{"compound": "ZrTa3Nb4N8", "space_group": "P3m1", "system": "biaxial ε_∥ = -0.5%, (0001) plane", "method": "DFT-r2SCAN", "ε_⊥ (normal to the (0001) plane) [%]": 0.253}
{"compound": "PtGe3SSe3", "space_group": "R3m", "method": "SevenNet-0 (machine-learned potential)", "remark": "doubtful: it relaxed to a cell whose proportions differ from the given one's by over 8%; without LO-TO splitting", "highest Γ-point phonon frequency [1/cm]": 217}
{"compound": "Au", "space_group": "Fm-3m", "method": "revPBE", "electronic DOS in a window of about ±0.2 eV centered on the Fermi energy [states/eV per atom]": 0.295, "average v_F [10⁵ m/s]": 13.26, "Hill-averaged shear modulus G_H [GPa]": 17.48, "E_VRH [GPa]": 50.11, "c11 [GPa]": 138.8, "c12 [GPa]": 118.0, "lab value": "shear modulus 27 GPa (approximate value), Young's modulus 77 GPa (298 K, commercial purity), C11 186 GPa (fcc, single crystal, 298 K), C12 161 GPa (single crystal, 298 K)"}
{"compound": "BiInSeTe2", "system": "two-dimensional crystal", "method": "RPBE", "remark": "doubtful", "electron affinity (EA) [eV]": 4.2}
{"compound": "Cs2PbGeI6", "space_group": "P4/mmm", "system": "P = 3 GPa", "method": "DFT-PBE", "volume per atom [Å³ per atom]": 42}
{"compound": "ZrMoC2", "space_group": "R-3m", "system": "uniaxially strained by -3.6% along [0001]", "method": "DFT-PBE", "electronic DOS in a window of about ±0.2 eV centered on the Fermi energy [states/eV per atom]": 0.363, "average v_F [10⁵ m/s]": 4.689, "strain energy per atom [meV/atom]": 20.98, "axial stress under uniaxial loading (tensile positive) [GPa]": -15.96}
{"compound": "HfAgGa2", "space_group": "P4/mmm", "system": "biaxial ε_∥ = +1.5%, (001) plane", "method": "DFT-r2SCAN", "volume per atom [Å³ per atom]": 17}
{"compound": "ordered Ga0.2Al0.8Sb", "space_group": "R3m", "system": "biaxial ε_∥ = +1.5%, (0001) plane", "method": "revTPSS", "theoretical band gap [eV]": 0.4, "lab value": "Ga0.2Al0.8Sb (alloy, F-43m): band gap 1.49 eV (300 K, cast ingot, p-type 8.6e17 to 2.8e18 cm-3, optical)"}
{"compound": "Pt5NiGe3Si", "space_group": "Amm2", "system": "+2.25% [010]/[100] shear strain", "method": "DFT-PBEsol", "electronic DOS in a window of about ±0.2 eV centered on the Fermi energy [states/eV per atom]": 0.407, "strain energy per atom [meV/atom]": 1.512, "tangential stress [GPa]": 1.404}
{"compound": "Al6P5As", "space_group": "C222", "method": "GFN1-xTB (tight binding)", "Hill-averaged shear modulus G_H [GPa]": 36.25, "E_VRH [GPa]": 92.66}
{"compound": "Pb3ZrTi2O9", "space_group": "Pm", "system": "uniaxially strained by +1.6% along [001]", "method": "DFT-PBEsol", "unit-cell parameter a [Å]": 5.759, "b-axis lattice constant [Å]": 3.948, "lattice constant c [Å]": 9.080, "calculated density [g/cm³]": 7.934, "mean distance to the closest neighbouring atom [Å]": 2.017, "d_min(Ti–first shell) [Å]": 1.749}
{"compound": "GeSb2O6", "space_group": "P-31m", "method": "DFT (LDA)", "remark": "without LO-TO splitting", "highest Γ-point phonon frequency [1/cm]": 607}